r2SCAN run on P substituting for Ir at the coincidence interface of IrAl(110) with Ta-terminated WC-type TaN(0001), one solute atom per 1.14 nm², matched at 9:16 surface cells, rotated by 5.9°, TaN strained by -0.4% and -4.2% (remark: not checked against measurements; an idealized interface, with no sites tried inside the TaN; the host has moments that may be an artifact; the conductor would break within itself first) finished: E_seg^surf for solute left on TaN after separation (reference: substitutional site in bulk IrAl, negative if bound) = -4.44 eV